formula  space group  system  theory  remark  result
WO3  P4/nmm  Hf substituting for W, 25% Hf  HSE06 hybrid DFT  -  calculated gap between the highest occupied and lowest unoccupied levels 0.000 eV; net spin magnetic moment per cell 2 μB; maximum spin magnetic moment on a single atom 0.831 μB
moganite (silica)  -  -  DFT (PBEsol)  -  harmonic average of the effective mass of holes over crystal directions 2.917 m_e
PdNi4  -  (110)-oriented film, roughly 9 Å in thickness, a {100} face of the cubic parent, outermost palladium substituted with platinum  HSE06 hybrid DFT  doubtful: the run may have ended in a false, metastable or unconverged electronic or spin state  electronic DOS in a window of about ±0.2 eV centered on the Fermi energy 0.233 states/eV per atom; spin polarisation of the electronic states near the Fermi level -16.47 %; maximum spin magnetic moment on a single atom 1.296 μB
TiCu3Zn4  #123  neutral zinc antisite on the titanium site (ZnTi), 32-atom supercell  DFT (PBEsol)  -  electronic DOS in a window of about ±0.4 eV centered on the Fermi energy 0.421 states/eV per atom
Hf2Mo2C3  C2/m  -  r2SCAN+rVV10  -  electronic DOS in a window of about ±0.2 eV centered on the Fermi energy 0.391 states/eV per atom
2H-barium nickelate (11-20)  -  film thickness 5.6 Å  r2SCAN meta-GGA  -  calculated E_gap 1.48 eV
CuMnBiSe3 (010)  #11  film thickness 7.9 Å  HSE06 hybrid DFT  not the ground state  surface energy per unit area 0.14 J m⁻²
Ba3Zn4Ge2 (110)  #12  film thickness 4.1 Å  HSE06 hybrid DFT  doubtful: it includes the strain energy of another functional's geometry  surface energy per unit area 0.53 J m⁻²
Ba2TaAs3 (100)  #63  film thickness 12.8 Å  DFT (PBEsol)  -  electron work function 2.30 eV
Ta3Ti2Tl3  #38  -  optB88-vdW  -  electronic DOS in a window of about ±0.4 eV centered on the Fermi energy 0.763 states/eV per atom
TiMn2Ga3  #65  -  MACE-MPA-0 (machine-learned potential)  -  average volume per atom 14.5 Å3/atom
pyrite iridium oxide  -  arsenic on the oxygen site (AsO), sublattice concentration 1/16  vdW-DF  -  electronic DOS in a window of about ±0.4 eV centered on the Fermi energy 0.600 states/eV per atom
Sr2GeO4 (strontium orthogermanate)  #11  (010) surface, film thickness 14.6 Å  r2SCAN meta-GGA  -  CBM depth below vacuum 2.15 eV
Ti2Pd2GaBi (110)  #122  film thickness 6.5 Å  DFT (PBEsol)  -  electron work function 4.19 eV
NpS2 (001)  #129  film thickness 7.5 Å  HISS  -  net spin moment 1.29 Bohr magnetons per atom
BaCuBiSe3 (010)  #11  film thickness 8.3 Å  r2SCAN meta-GGA  -  ionization potential 4.43 eV
Co4ZnAl5  P4/mmm  (110) surface, 6.0 Å film  BEEF-vdW  -  electron work function 4.90 eV
Ge2SiN4  I-42d  Al substituting for Ge, 25% Al  HSE06 hybrid DFT  -  calculated largest energy gap near the Fermi level 3.503 eV; calculated gap between the highest occupied and lowest unoccupied levels 0.000 eV; net spin magnetic moment per cell 1 μB; maximum spin magnetic moment on a single atom 0.135 μB
Au6Ag5Ge (001)  #71  film thickness 12.2 Å  HSE06 hybrid DFT  doubtful: the k-mesh, or the interpolation on it, may be too coarse  electron work function 4.54 eV
WAs2  C2/m  Te substituting for As (6-fold site), 1 in 24  r2SCAN meta-GGA  -  electronic DOS in a window of about ±0.4 eV centered on the Fermi energy 0.399 states/eV per atom
Sc2Zr2O7 (110)  #12  film thickness 15.8 Å  HSE06 hybrid DFT  doubtful: the reference from which the result counts may be unsound  surface energy per unit area 0.69 J m⁻²
ordered Ca2AsCl0.5I0.5  #12  -  HSE06 hybrid DFT  -  average volume per atom 29.1 Å3/atom
β-Si3N4  P63/m  Ir substituting for Si, 1 in 18  MACE-MPA-0 (machine-learned potential)  -  substitution energy 7.90 eV
C14 Laves phase LuRe2  -  -  PET-OMat-S (machine-learned potential)  -  formation energy -0.32 eV atom⁻¹